First-principles data

1. cubic Y₂O₃, complex of a Ge substitutional on Y and a Ca substitutional on Y, charge +2, spin 1, on the Y site with 6 O at a mean 2.28 Å and the Y site with 6 O at a mean 2.28 Å, about C1 symmetry, nucleus: Y with 6 O at 2.20 to 2.46 Å, 4.7 Å from the atom with the most spin: DFT-HSE06 (remark: the isotropic part lacks core polarization) A_iso(⁸⁹Y) 4.18 MHz, anisotropic ⁸⁹Y hyperfine parameter b (A∥ = a + 2b) 0.08 MHz
2. zircon-type ZrSiO₄, complex of an Y substitutional on Zr and a N substitutional on O, charge 0, spin 1, about Cs symmetry, nucleus: Y with 7 O at 2.20 to 2.38 Å and 1 N at 2.69 Å, part of the defect, 2.69 Å from the atom with the most spin: DD-PBE0 on HSE06 geometries (remark: the isotropic part lacks core polarization) A_iso(⁸⁹Y) 0.58 MHz, anisotropic ⁸⁹Y hyperfine parameter b (A∥ = a + 2b) -1.18 MHz
3. monoclinic HfO2 (P21/c), Sn on Hf's site next to Y on Hf's site, charge 0, spin 1/2, about C1 symmetry, nucleus: Y with 7 O at 2.15 to 2.39 Å, part of the defect, 4.5 Å from the atom with the most spin: PBEsol on HSE06 geometries (remark: the isotropic part lacks core polarization) A_iso(⁸⁹Y) -8.64 MHz, anisotropic ⁸⁹Y hyperfine parameter b (A∥ = a + 2b) -2.93 MHz
4. AlN, complex of an Y substitutional on Al and a Li substitutional on Al, charge -1, spin 1/2, about Cs symmetry, nucleus: Y with 5 N at 2.15 to 2.70 Å, part of the defect, 2.16 Å from the atom with the most spin: DD-PBE0 on HSE06 geometries (remark: the isotropic part lacks core polarization) A_iso(⁸⁹Y) -8.19 MHz, anisotropic ⁸⁹Y hyperfine parameter b (A∥ = a + 2b) -5.77 MHz
5. rutile TiO₂, Y substitutional on Ti, charge 0, spin 1/2, about C1 symmetry, nucleus: Y with 6 O at 2.15 to 2.20 Å, part of the defect, 3.52 Å from the atom with the most spin: DD-PBE0 on HSE06 geometries (remark: the isotropic part lacks core polarization) A_iso(⁸⁹Y) 0.34 MHz, anisotropic ⁸⁹Y hyperfine parameter b (A∥ = a + 2b) -0.05 MHz
6. monoclinic ZrO2 (P21/c), Cl on O's site next to Y on Zr's site, charge +1, spin 1/2, on the O site with 3 Zr at a mean 2.09 Å, about C1 symmetry, nucleus: Y with 6 O at 2.17 to 2.36 Å and 1 Cl at 2.74 Å, part of the defect, 3.76 Å from the atom with the most spin: DFT-HSE06 (remark: this charge is never the stable one; the isotropic part lacks core polarization) A_iso(⁸⁹Y) 0.32 MHz, anisotropic ⁸⁹Y hyperfine parameter b (A∥ = a + 2b) -0.05 MHz
7. rutile GeO₂ (P4₂/mnm, #136), Y substitutional on Ge, charge +1, spin 1, about C2v symmetry, nucleus: Y with 8 O at 2.04 to 2.85 Å, part of the defect, 2.32 Å from the atom with the most spin: PBEsol on HSE06 geometries (remark: not a gapped ground state in this method; the isotropic part lacks core polarization) A_iso(⁸⁹Y) 2.75 MHz, anisotropic ⁸⁹Y hyperfine parameter b (A∥ = a + 2b) -0.02 MHz